First-principles data

[SevenNet-0 (machine-learned potential)] BiCuSeO(100) in P4/nmm, no. 129, 3.9 Å film: surface formation energy = 0.31 J m-2
[PBE+D3(BJ)] BiSb3S3Te3 in P1, no. 1: lattice parameter a = 4.109 Å, unit-cell parameter b = 7.083 Å, cell length c = 9.827 Å
[PBE] WMo in Amm2, no. 38: density of states N(E) averaged over approximately EF ± 0.4 eV = 0.562 states/eV per atom
[PBEsol] InAlAsSb(11-20) in R3m, no. 160, 3.9 Å film: surface formation energy = 0.36 J m-2
[LDA] SnBiSbTe4 in R3m, no. 160, free-standing 2D crystal, 1 layer (remark: doubtful: it includes the strain energy of another functional's geometry): ΔHf = -0.16 eV per atom
[PBE] Ni6TlAlN2 in P4/mmm, no. 123, substitutional zinc on the nickel site (12-fold site), 16.7% Zn: density of states N(E) averaged over approximately EF ± 0.4 eV = 0.623 states/eV per atom
[MACE-MPA-0 (machine-learned potential)] Fe2SbAsS2 in Pc, no. 7: average volume per atom = 15.5 Å^3/atom
[PBE+D3(BJ)] MgCd2Cl6 in P-31m, no. 162, free-standing 2D crystal, 1 layer: cleavage energy Ecl = 0.19 J m-2